Simulation summary

- monoclinic hafnium dioxide (P21/c, No. 14), fluorine–nitrogen defect pair (F_O–N_i): r²SCAN (remark: F_O–N_i(-2) can rearrange into a lower defect; F_O–N_i can rearrange into a lower defect; N_i(-3) can rearrange into a lower defect; the host may rearrange around N_i(-3); N_i can rearrange into a lower defect) pairing energy for F_O[1+] + N_i[3-] → (F_O-N_i)[2-] (positive if bound) 1.44 eV